| Crystal | Space group | Case | Theory | Remark | Result | experiment |
|---|---|---|---|---|---|---|
| triclinic Al8C3Si3 | No. 1 | neutral Si self-interstitial (Si_i), 28 atoms per supercell | DFT (PBEsol) | - | average DOS within approximately ±0.4 eV of the Fermi level 0.246 states/eV per atom | - |
| orthorhombic Mg2O3Zn | No. 47 | neutral antisite Mg on the Zn sublattice (Mg_Zn), pure-element reservoirs, 48-atom supercell | DFT (PBEsol) | - | E_f -2.87 eV | - |
| tetragonal Si7Sn | No. 115 | Al incorporated on the Si sublattice (Al_Si) (site 3 of 4), 1-in-28 replacement | DFT (PBE) | - | lattice constant a 3.963 angstrom; cell parameter along the c axis 11.35 angstrom; ⟨d⟩ from the doped site to its 4 NNs 2.450 angstrom; change in cell volume per atom 0.801 % | - |
| cubic InN | - | (110) surface plane, slab thickness = 8.9 Å | DFT (PBE) | - | ionization potential (IP) 5.19 eV | - |
| zinc-blende SeZn | No. 216 | (110) surface plane, slab thickness = 8.0 Å | DFT (PBEsol) | - | γ_surf 0.41 J m-2 | surface energy 0.6 J/m² ((110) face, fracture energy, fracture experiments) |
| tetragonal NNbO | No. 109 | (110) surface plane, slab thickness = 9.7 Å | DFT (PBEsol) | doubtful: it includes the strain energy of another functional's geometry | γ_surf 1.47 J m-2 | - |
| trigonal C2GeSi2Sn | No. 156 | - | DFT (r2SCAN) | - | average DOS within approximately ±0.4 eV of the Fermi level 0.096 states/eV per atom | - |
| AuMg3 | - | (0001)-cut slab, ~8 Å thick | DFT (PBEsol) | - | average DOS within approximately ±0.2 eV of the Fermi level 0.380 states/eV per atom | - |